{"compound": "W2/4H-SiC(0001):H (one H on each top-layer Si)", "system": "putative ground state, reactive adsorption included", "method": "r²SCAN+rVV10", "remark": "it reacts with the surface, and a lower structure may well be missing", "shortest W-W bond length in the cluster [Å]": 2.47, "minimum distance to surface H atoms [Å]": 1.70, "Bader net charge on the supported cluster (positive = electron-deficient) [e]": 1.64, "cluster-projected net spin moment, Hirshfeld scheme [μB]": 0.0, "cluster–substrate binding energy excluding the relaxation of the detached cluster (positive = bound) [eV]": 5.62}
{"compound": "ZrO2:Ca (Pca2₁, 3.12% cation-site substitution, 1.56% of O sites vacant for charge balance)", "system": "(001) film, +1% biaxial strain, Zr31CaO63 SQS cell, homogeneous polarization switching via the tetragonal phase", "method": "HSE06 on r²SCAN+rVV10 geometries", "calculated VBM–CBM gap (at the transition state) [eV]": 5.41}
{"compound": "monoclinic HfO2", "system": "carbon-carbon pair (C_O–C_O), charge 0, on the O site with 4 Hf at 2.14 to 2.25 Å and the O site with 3 Hf at 2.04 to 2.14 Å, atom: C with 1 C at 1.39 Å and 4 Hf at 2.14 to 2.49 Å, part of the defect", "method": "r²SCAN ΔSCF", "remark": "such values missed their lab check", "C 1s core-level binding energy shift relative to interstitial C in charge state +4 [eV]": -9.36, "initial-state contribution to the C 1s core-level shift relative to interstitial C in charge state +4 [eV]": -8.11, "final-state screening term in ΔEB(C 1s) relative to C_i(q = +4) [eV]": -1.25}
{"compound": "pristine Co(0001)", "system": "reaction MoOCl4 → MoCl4* + O*, 0.84 nm² surface unit cell", "method": "optB88-vdW//r²SCAN+rVV10", "remark": "r2SCAN+rVV10 missed its lab check on barriers; other bonds change too; the adsorbed molecule has a nearly broken bond; the path was followed in a higher electronic state", "activation energy from the adsorbed state [eV]": 0.62}